First-principles data

| formula | symmetry | case | theory | remark | result |
|---|---|---|---|---|---|
| alpha-quartz SiO₂ | - | carbon interstitial (Cᵢ), charge +1, spin 1/2, about C1 symmetry, nucleus: O with 2 Si at 1.58 to 1.64 Å, 3.03 Å from the atom with the most spin | PBEsol on HSE06 geometries | a lower, rearranged state exists | isotropic ¹⁷O hyperfine coupling a -9.57 MHz; axial ¹⁷O hyperfine coupling b (A∥ = a + 2b) -4.89 MHz; quadrupole coupling eQVzz/h of ¹⁷O -5.09 MHz; net spin on the atom (in its Voronoi cell) 0.027 electrons |
| Al at the Σ11 (113)[1-10] symmetric tilt grain boundary in fcc Rh | - | substituting for Rh, 1.19 solute atoms per nm² | r²SCAN | - | shortest Al-Rh distance 2.49 Å; Bader charge of the Al solute 2.09 e; expansion normal to the boundary, relative to the clean one 0.00 Å |
| otherwise H-terminated 4H-SiC(0001̄) | - | reaction SiCl3CH3(g) → SiCl2CH3* + Cl* (dissociative adsorption) at two neighbouring top atoms (bare C and bare C), periodic surface cell, 0.98 nm² | r2SCAN+rVV10 | - | zero-point correction to the activation barrier (from the adsorbed state) -0.01 eV; zero-point correction to the transition-state energy (relative to the separated reactants) 0.00 eV; zero-point correction to the adsorption energy before reaction 0.01 eV; zero-point correction to the reaction energy (from the separated reactants to the product) 0.06 eV |
| amorphous mixed oxide of indium, gallium and zinc in the atomic proportions 10:1:1 | - | O atom (bonded to 3 In and 1 Ga; 2.80 Å from the defect) at an O vacancy (charge +2; the missing O was bonded to 2 In, 1 Ga and 1 Zn; nearest metals Zn at 1.9 Å, In at 2.3 Å, In at 2.5 Å, Ga at 2.5 Å and Ga at 3.6 Å) | HSE06 on r2SCAN geometries | such values missed their lab check; a learned potential made the glass | quadrupole coupling C_Q of ¹⁷O 3.71 MHz |
| Si₀.₅Ge₀.₅(100) with Si–OH and Ge–H on every dimer, alternating sides along the dimer row | - | O atom (in C5H8O2; bonded to C, and to Si of the surface; accepting an H bond from O) of reacted acetylacetone (enol) (inserted into a surface Ge-Si bond), adsorbed at an areal density of 0.82/nm² | HSE06 ΔSCF on r2SCAN+rVV10 geometries | one random arrangement of the alloy; other products may be lower | core-level O 1s binding energy (from the vacuum level of the adsorbate-free surface, calibrated to one measured line) 536.22 eV |
| gaseous TeCl(NH2) | - | - | PBE0-D3(BJ) | - | Te-Cl distance (centre to ligand) 2.362 Å; Te-N distance (centre to ligand) 1.970 Å; intrinsic atomic orbital charge on the central Te 0.62 e; Bader charge on the central Te 0.92 e |
| the gas-phase ion-pair formation e⁻ + Ti(NH2)(NMe2) → Ti(NH2)⁺ + NMe2⁻ + e⁻ | - | - | CCSD(T)//ωB97X-D3(BJ) | not checked against measurements; a structure keeps a stray imaginary mode | thermochemical threshold energy at 0 K 9.58 eV |
| ZrO₂ with an amorphous structure | - | one He atom, at rest in the deepest energy well of a single cell, centered 2.38 Å from the closest atom of the undisturbed matrix, with a closest contact of 2.45 Å between He and O | r2SCAN+rVV10 | a learned potential made the glass | harmonic wavenumber of the guest with the glass held still (highest mode) 380 cm-1; harmonic wavenumber of the guest with the glass held still (2nd highest mode) 270 cm-1; harmonic wavenumber of the guest with the glass held still (3rd highest mode) 190 cm-1 |
| reduced-density amorphous InGaZnO₄ (ρ = 5.24 g cm⁻³) | - | Ga atom (bonded to 4 O; 3.08 Å from the defect) at an O vacancy holding one H (charge +1; as H on metal; the missing O was bonded to 2 Ga and 1 Zn; nearest metals Ga at 1.9 Å, Zn at 2.7 Å, Ga at 3.1 Å, Zn at 3.2 Å and Ga at 3.3 Å) | r²SCAN | not checked against measurements; a learned potential made the glass; without the cell's charged background, about 0.2 eV higher per unit of positive charge; with the core hole its sign may differ | initial-state Ga 1s binding-energy shift (relative to its element's mean in the defect-free film) 0.61 eV; initial-state Ga 1s binding-energy shift (relative to the same atom without the defect) 0.39 eV |
| isolated slab with 8 metal-atom layers built from bulk ferroelectric Pca21 Hf₀.₅Zr₀.₅O₂ in the (101) orientation | - | [001] polar axis, Hf and Zr on alternating atomic planes, H₂O adsorbed on both surfaces at 5 per 37 Å² each | LDA on r2SCAN+rVV10 geometries | not checked against measurements; includes the effect of the field from its faces' net charge | excess energy per surface area (mean of both faces, relative to the crystal and free H2O at 0 K) -1.319 J/m²; energy relative to the bulk monoclinic (P21/c) phase and free H2O at 0 K -335.6 meV per cation |
| gas-phase reaction BMe2(SMe) → BMe2 + SMe | - | - | a collision-limit estimate on PBE0-D3(BJ) | not checked against measurements | log10 of an upper bound on the high-pressure rate constant in s⁻¹ (200 °C) -28.8; log10 of an upper bound on the high-pressure rate constant in s⁻¹ (300 °C) -20.5; log10 of an upper bound on the high-pressure rate constant in s⁻¹ (400 °C) -14.6 |
| single gas-phase pair of neutral Se and Sn atoms | - | lowest of the calculated electronic states | scalar-relativistic r2SCAN | - | highest occupied orbital energy (0.7 Å apart) -2.35 eV; highest occupied orbital energy (0.8 Å apart) -2.49 eV; highest occupied orbital energy (0.9 Å apart) -2.81 eV; highest occupied orbital energy (1 Å apart) -3.22 eV; highest occupied orbital energy (1.1 Å apart) -3.62 eV; highest occupied orbital energy (1.2 Å apart) -3.99 eV |
| cubic In₂O₃ | - | gallium-hydrogen pair (Ga_In–Hᵢ), charge +1, C1 symmetry, local vibrational mode: the highest of 4, mainly a stretch of O-H | HSE06 at r2SCAN's lattice | rough, as the stretch pulls hard on its neighbours | harmonic wavenumber 3460 cm-1 |
| wurtzite GaN containing 33.3 at.% gadolinium relative to total cations | - | (0001) layer biaxially strained by -1%, one Ga₃₂Gd₁₆N₄₈ quasirandom cell, no configurational averaging | PBEsol | the same calculation in r2SCAN+rVV10 missed its lab check | optical permittivity perpendicular to c 6.81; optical permittivity along c 6.89 |
| reaction ring-C6* → chain-C6* on Si-terminated C54-TiSi2(111) | - | chain-C6: a chain of bare carbon atoms, ring-C6: a ring of bare carbon atoms | rev-vdW-DF2 | the surface itself rearranges | C-C distance in the transition state (breaking bond) 2.10 Å; magnitude of the transition state's imaginary frequency (rigid slab) 320 cm-1; net Bader charge on the adsorbate in the transition state -4.70 e; zero-point correction to the forward barrier -0.09 eV |
| tungsten- and nitrogen-doped TiO₂ anatase (1 W in place of titanium and 2 N in place of oxygen in 8 formula units) | - | stress-free Cm phase, most stable arrangement tested, ideal anatase frame with a ≤ b | PBEsol | not checked against measurements | lattice constant a 3.754 Å; lattice constant b 3.857 Å; lattice constant c 9.517 Å; volume per formula unit 34.45 Å³; largest deviation of a cell angle from 90° 0.7 degrees |
| amorphous TiO2 | - | reaction Ti-O + H2O → Ti-OH + H-O of one molecule with one Ti-O bond, at one 1.82 Å bond picked for a low product, with the attacked Ti bonded to 5 O, and the leaving O to 2 Ti at an angle of 146° to the bond | r2SCAN on r2SCAN+rVV10 geometries | barely checked against measurements; a learned potential made the glass; other bonds change too; probably about 0.2 eV too low, to judge by coupled cluster on molecules; the search is unsure in glasses with a metal; the attacked bond doesn't fully break | transition-state energy (relative to the free gas and the empty glass) 0.87 eV; activation barrier (from the molecule's lowest state beside the bond) 0.36 eV |
| gaseous PPhCl2 | - | name: dichloro(phenyl)phosphine | ωB97X-D3(BJ) | - | zero-point energy 2.612 eV |
| beta-Ga₂O₃ | C2/m, No. 12 | carbon-carbon pair (CO–CO), global-minimum configuration found for each charge state | HSE06 | not checked against measurements | relaxation volume (charge +1, Fermi level at the valence band top) 7.0 Å³; relaxation volume (charge +1, Fermi level at the conduction band bottom) 14.4 Å³ |
| amorphous ternary oxide containing indium and gallium in a mole ratio of 1 to 2 | - | O atom (bonded to 2 In and 1 Ga; 2.41 Å from the defect) at interstitial H (charge -1; as a hydroxyl; nearest metals Ga at 2.4 Å, In at 2.5 Å, In at 2.8 Å, Ga at 2.9 Å and Ga at 3.0 Å) | LAK on r2SCAN geometries | such values missed their lab check; a learned potential made the glass; it may ionize in a larger cell; metals trap two of the electrons, and in HSE06 such forms are almost never as stable as charge +1 | quadrupole coupling C_Q of ¹⁷O 4.85 MHz |
| gaseous ZrMeCl | - | name: chloro(methyl)zirconium | ωB97X-D3(BJ) | a ground state's spin is unsure | zero-point energy 0.931 eV; lowest harmonic wavenumber 93 cm-1; highest harmonic wavenumber 3124 cm-1 |
| SiH₂Cl₂ on Si(100)-(2×1) with each dimer atom capped by a single Cl | - | intact molecule, surface coverage 0.85 nm^-2 | RPA@PBEsol//r2SCAN+rVV10 | not checked against measurements | adsorption energy (negative if bound) -0.19 eV |
| Ge | - | lithium interstitial migration, path: the lowest for long-range travel, charge +1 | PBEsol | - | migration barrier 0.45 eV |
| gas-phase reaction SnMe4 → SnMe3 + Me | - | - | a collision-limit estimate on CCSD(T)//PBE0-D3(BJ) | not checked against measurements | log10 of an upper bound on the high-pressure rate constant in s⁻¹ (200 °C) -13.7; log10 of an upper bound on the high-pressure rate constant in s⁻¹ (300 °C) -8.1; log10 of an upper bound on the high-pressure rate constant in s⁻¹ (400 °C) -4.1 |